DFT results

Formula; Space group; Method; Remark; ω_max(Γ) [1/cm]
Ta3Co2Mo4; #164; EAM (force field); without LO-TO splitting; 239
LaAu4Sn3; #123; PBEsol; without LO-TO splitting; 200